compound & symmetry & method & result \\
\hline
Rb2CaThSe4 & P2/m & HSE06 & computed Eg^dir 2.77 eV; computed band gap with SOC 2.66 eV; computed lowest direct bandgap including spin-orbit interaction 2.66 eV \\
Sr5Ti5O13 & P-1 & HSE06 & computed Eg^dir 0.90 eV \\
C₁₄H₁₀MnN₆Ni & C2/m, monoclinic & HSE06 & computed Eg^dir 3.49 eV \\
Na2FeN2 & Ibam & HSE06 & computed Eg^dir 1.66 eV \\
ZrAl8C7 & R-3m & HSE06 & computed Eg^dir 1.04 eV; computed band gap with SOC 0.30 eV; computed lowest direct bandgap including spin-orbit interaction 1.04 eV \\
calcium carbide-III & C2/m, monoclinic & HSE06 & computed Eg^dir 4.14 eV; computed band gap with SOC 3.59 eV \\
Cs2NpTa3O12 & R-3m & HSE06 & computed Eg^dir 2.45 eV; computed band gap with SOC 2.16 eV; computed lowest direct bandgap including spin-orbit interaction 2.22 eV \\
ordered TiI₀.₅Cl₁.₅ & Pmn2₁, orthorhombic & HSE06 & computed Eg^dir 2.77 eV; computed band gap with SOC 2.59 eV \\
NaCaLuH₆ & P-6, hexagonal & HSE06 & computed Eg^dir 4.79 eV; computed band gap with SOC 4.19 eV \\
C4H10I3NOPb & P212121 & HSE06 & computed Eg^dir 4.11 eV; computed band gap with SOC 3.06 eV; computed lowest direct bandgap including spin-orbit interaction 3.19 eV \\
AgMnRhCl₆ & P-31c, trigonal & HSE06 & computed Eg^dir 2.82 eV \\
RbPtAtO₆ & P312, trigonal & HSE06 & computed Eg^dir 2.32 eV; computed band gap with SOC 1.99 eV; computed lowest direct bandgap including spin-orbit interaction 2.04 eV \\